Calculated properties

compound, symmetry, system, method, remark, result
clean TiN(100), -, "reaction Ru(dmbd)(CO)3 → Ru(dmbd)(CO)2* + CO* (Ru(dmbd)(CO)3 = tricarbonyl(2,3-dimethylbutadiene)ruthenium) at a full inhibitor layer of butylphosphonic acid (bound by BuPO3H2 → PC4H10O3* + ½ H2; 5.6 per nm²), less one molecule per cell,, A = 1.78 nm², P = 10 Pa", transition-state theory on rev-vdW-DF2//r2SCAN+rVV10, "not checked against measurements; from a constrained structure, not a true saddle; its electronic state is in doubt; the final products' energy is unknown; with estimated vibrations", "log10 of the net rate per site in s⁻¹, ignoring competing reactions (150 °C) -55.6; log10 of the net rate per site in s⁻¹, ignoring competing reactions (250 °C) -45.5; log10 of the net rate per site in s⁻¹, ignoring competing reactions (350 °C) -38.6"
tetragonal (P42/nmc) ZrO2 co-doped with 6.25 at.% Ca and 6.25 at.% W (cation basis), -, "relaxed lattice parameters and positions (zero stress), one Zr28Ca2W2O64 SQS, no configurational averaging", DFT (PBEsol), not checked against measurements, mean optical permittivity 5.53
wurtzite ZnO, P63mc, "C on Zn's site, charge +2, C relaxed off the site, no free-carrier scattering, 1e20 defects/cm³", PBEsol (partly with r2SCAN force constants) + T-matrix and Boltzmann transport, "the same calculation in r2SCAN missed its lab check on dopants that give free carriers; the defect's scattering is probably a little low; the longest shear waves are probably too slow; rough, as an atom is too loosely held to be harmonic", mean phonon-defect scattering rate (0.5 THz) 0.47 ns⁻¹; mean phonon-defect scattering rate (1 THz) 19 ns⁻¹
reaction SiH4* + I* → SiH3* + HI* on the Cu(111) surface, -, -, r2SCAN+rVV10//rev-vdW-DF2, not checked against measurements, reaction energy (each species adsorbed separately) 1.41 eV
CaHg2, P6/mmm, r2SCAN structure, r2SCAN+SOC + Boltzmann transport with a constant mean free path, not checked against measurements, "transverse orbital magnetoresistance Δρ/ρ (averaged over three axes, with field times mean free path at 100 T nm) 1.3 %; transverse orbital magnetoresistance Δρ/ρ (averaged over three axes, with field times mean free path at 1000 T nm) 30 %; longitudinal orbital magnetoresistance Δρ/ρ (averaged over three axes, with field times mean free path at 100 T nm) 0.44 %; longitudinal orbital magnetoresistance Δρ/ρ (averaged over three axes, with field times mean free path at 1000 T nm) 10 %"
vacuum-separated Hf0.5Zr0.5O2 (100) slab containing 6 cation layers and constructed from the monoclinic structure (space group P21/c), -, "alternating Hf and Zr planes, 1 HCl adsorbed per 27 Å² cell on each surface", one-shot HSE06 on r2SCAN+rVV10 orbitals and geometries, this method missed its lab check; sensitive to the arrangement of H; the k-mesh can miss a band edge, "ionisation energy (from the bulk band edge, face with the higher vacuum level) 9.45 eV; ionisation energy (from the bulk band edge, face with the lower vacuum level) 9.41 eV"
fifth intermediate in the aqueous cleavage of the Si-N bond of Si(NH2)2F-NHSiH3 (a cluster model of silicon nitride) by water, -, "4 further explicit waters, in pure water, associative path; at this point: adduct", B3LYP-D4/C-PCM, -, Si-N distance (bond to the leaving group) 2.030 Å; Si-O distance (new bond) 1.594 Å; angle between the new bond and the bond to the leaving group 91 degrees
wurtzite-structure Al0.75Sc0.25N with 8.33% of its cation sites occupied by B, -, "(0001) film biaxially strained by -1%, one Al32Sc12B4N48 SQS, P reversal in 48 f.u., lowest path found, path unconstrained", DFT (PBEsol), not checked against measurements, switching barrier 51.9 meV per formula unit